First-principles data

## AuAsO3 (#12)
r2SCAN results
ΔH_f: -0.83 eV/atom

## Ba2Mg16Al (#160)
r2SCAN results
V/N: 26.1 Å3/atom

## CsSrPSe4 (#11)
r2SCAN+rVV10 results
b-axis hole effective mass: 0.45 mₑ
m_h* along a: 4.8 mₑ
hole effective mass perpendicular to the ab plane: 32 mₑ

## Tl2SrTe2 (#166)
r2SCAN+rVV10 shifted to the HSE06 gap results
theoretical absorption threshold measured from the band-gap energy: 0.90 eV
direct absorption onset at α = 10 μm⁻¹: 2.68 eV
absorption coefficient at 589 nm from direct transitions: 0.15 per μm
photovoltaic efficiency limit of a 0.5 μm film from direct optical transitions: 9.8 %

## Na2Tl2B10O17 (C2/c)
r2SCAN shifted to the HSE06 gap results
direct absorption onset at α = 1 μm⁻¹: 5.90 eV
theoretical absorption threshold measured from the band-gap energy: 0.18 eV
direct absorption onset at α = 10 μm⁻¹: 6.18 eV
absorption coefficient at 589 nm from direct transitions: 0.00 per μm
photovoltaic efficiency limit of a 0.5 μm film from direct optical transitions: 0.0 %

## Nb5Ru10ZnB4 (#83)
r2SCAN results
partial DOS of Nb 4d states at E_F per eV and Nb atom: 0.44
partial DOS of Ru 4d states at E_F per eV and Ru atom: 0.35
partial DOS of Zn 3d states at E_F per eV and Zn atom: 0.042
partial DOS of B 2p states at E_F per eV and B atom: 0.081

## Ag5Sb (#65)
r2SCAN results
density of states at the Fermi energy including spin-orbit interaction: 0.27 per eV per atom

## Ta2W (P-3m1)
r2SCAN results
plasma energy: 6.80 eV
rms electron group velocity at E_F: 5.64 ×10⁵ m/s
ρλ: 6.57 ×10⁻¹⁶ Ω m²
lowest free-carrier plasma energy: 6.60 eV
highest plasma frequency ω_p in any direction: 6.90 eV
resistivity–mean free path product along the best axis: 6.35 ×10⁻¹⁶ Ω m²